Calculated properties

At the r2SCAN+D3(BJ) level, a neutral vacant Zr site (site 3 of 3) in ordered Hf$_{0.25}$Zr$_{0.75}$SSe [#1] (24-atom cell, from the pure elements) shows a defect formation energy of 7.29 eV. At the r2SCAN+rVV10 level, a nanosheet of InSbSe [#6] (2 layers) shows a cleavage energy of 0.28 J/m². According to DFT-HSE06, a neutral vacant La site (site 2 of 4) in H-type La$_{2}$Si$_{2}$O$_{7}$ [#2] (44-atom cell) has a calculated widest gap near the Fermi level of 4.527 eV, a calculated gap between filled and empty levels of 1.261 eV, a net spin moment of the cell of 3 μB and a largest spin moment on one atom of 0.636 μB. At the DFT-PBEsol level, Zn$_{2}$MgO$_{3}$ [#164] shows an energy of formation of -1.83 eV per atom. According to DFT-HSE06, a (010) slab of Fe$_{2}$GeO$_{5}$ [#63] (9.8 Å film) (remark: doubtful: it includes the strain energy of another functional's geometry) has a surface energy of 1.07 J/m². At the DFT-HSE06 level, Ni incorporated on the Li sublattice (site 1 of 3) in ReLi$_{5}$O$_{6}$ [#12] (1 in 20) shows a calculated widest gap near the Fermi level of 2.009 eV, a calculated gap between filled and empty levels of 0.232 eV, a net spin moment of the cell of 1 μB and a largest spin moment on one atom of 1.703 μB. According to PET-MAD-S 1.6 (machine-learned potential), InZn$_{3}$Mg$_{6}$Ca$_{4}$ [#1] has an energy of formation of -0.23 eV per atom. According to revTPSS, Ti substituting for V in Ta2VRu5 [Pbam] (1 in 4) has a density of states within about 0.4 eV of the Fermi level of 0.561 states/eV per atom. At the DFT-HSE06 level, a (001) slab of Pd$_{8}$MnV$_{2}$ [#12] (11.7 Å film) shows a calculated band gap of 0.00 eV. At the DFT (LDA) level, a (100) slab of Cu$_{3}$Pt$_{4}$W [#139] (5.8 Å film) (remark: doubtful: it includes the strain energy of another functional's geometry) shows a surface energy of 2.85 J/m². According to DFT-PBEsol, ordered YIn$_{0.25}$Ga$_{0.75}$Al$_{2}$ [#139] has a bulk modulus of 77 GPa. According to SCAN, Ba2Pb2Hf3ZrO12 [P-4m2] has a mean electron mass of 0.38 electron masses. At the DFT-r2SCAN level, a (110) slab of Al$_{2}$GeS [#122] (3.9 Å film) shows a calculated smallest direct gap of 1.831 eV. According to r2SCAN+SOC, In$_{2}$AuBaSi [#107] has a density of states within about 0.2 eV of the Fermi level of 0.309 states/eV per atom. According to PBEsol+DMFT, vanadium incorporated on the Y sublattice in ScY$_{3}$O$_{6}$ [#148] (1 in 12) has a largest lasting moment of a d shell in the paramagnet of 1.965 μB and a largest instantaneous moment of a d shell of 2.143 μB. According to DFT-HSE06, Hg incorporated on the In sublattice in InZn$_{2}$PN$_{4}$ [#31] (1 in 4) has a substitution energy of 3.66 eV. According to MACE-MPA-0 (machine-learned potential), a neutral Se-on-Sn antisite (next to 6 S) in Hf2Sn2S7Se [Pm] (24-atom cell, from the pure elements) (remark: doubtful: it includes the strain energy of another functional's geometry) has a defect formation energy of 2.22 eV. According to optPBE-vdW, Ir$_2$BiO$_6$ [P-31m] (remark: not the ground state) has a density of states within about 0.4 eV of the Fermi level of 0.634 states/eV per atom, a spin polarisation near the Fermi level of -18.38 % and a largest spin moment on one atom of 0.603 μB. According to DFT-r2SCAN, a (100) slab of SnIr$_{2}$LaSb [#129] (4.4 Å film) has a work function of 3.80 eV. At the r2SCAN+rVV10 level, a (100) slab of ordered Sr$_{0.5}$Ca$_{0.5}$CrO$_{4}$ [#119] (7.4 Å film) shows an ionization potential of 7.61 eV. At the DFT-r2SCAN level, a neutral Mo vacancy in Ta4MoCr [P4/mmm] (24-atom cell, from the pure elements) shows a defect formation energy of 2.88 eV. At the PET-OMat-S (machine-learned potential) level, a (110) slab of InZnAuSc [#216] (7.0 Å film) shows a surface energy of 0.81 J/m². At the DFT-HSE06 level, a (11-20) film of HfTiNi2 (about 8 Å thick (on the ordered crystal's own axes), with Co for the outermost Ni) shows a calculated band gap of 0.00 eV. At the DFT-HSE06 level, a thin (010)-oriented layer of GaNaO$_{2}$ (about 7 Å thick) shows a calculated smallest direct gap of 4.048 eV. At the DFT-PBEsol level, a (010) slab of Sn$_{2}$SrCs$_{2}$Se$_{4}$ [#12] (6.3 Å film) (remark: doubtful: the cells may differ in a second way, such as a distortion that only some of them made, so their differences needn't come from the stated change) shows an electron affinity of 2.71 eV. At the DFT-r2SCAN level, F incorporated on the P sublattice in WC-type MoP (25% F) shows a lattice constant a of 3.119 Å, a lattice constant c of 3.355 Å, a mean distance from the doped site to its 6 nearest neighbours of 2.531 Å and a change in volume per atom of -1.851 %. According to DFT-r2SCAN, a neutral In vacancy (next to 12 Cu, 1 In and 3 Sn) in Cu8In3Sn [Cm] (36-atom cell) has a mean outward shift of the defect site's first shell of neighbours of -0.069 Å and a largest shift of a host atom of 0.463 Å. At the BEEF-vdW level, Ni$_{4}$CaO$_{8}$ [#166] (remark: doubtful: the moment doesn't fit the electron count, so bands are partly filled on this k-mesh) shows a largest spin moment on one atom of 1.450 μB. At the optB88-vdW level, a neutral vacant I site in YHBrI [#160] (28-atom cell) shows a net spin moment of the cell of 1 μB and a largest spin moment on one atom of 0.173 μB. At the PET-OMat-S+D3(BJ) (machine-learned potential) level, Bi$_{5}$SbS$_{4}$Te$_{5}$ [#156] shows a shear modulus (Hill average) of 18.13 GPa, a Young's modulus (Hill average) of 47.02 GPa, an elastic constant C11 of 71.68 GPa, an elastic constant C12 of 27.83 GPa, an elastic constant C13 of 27.48 GPa and an elastic constant C33 of 46.32 GPa. According to BEEF-vdW, MgC2 [P42/mnm] has a calculated widest gap near the Fermi level of 2.769 eV and a calculated gap between filled and empty levels of 2.769 eV. According to DFT-PBEsol, Si$_{4}$CSn$_{3}$ [#8] has a volume of 20.1 Å³ per atom.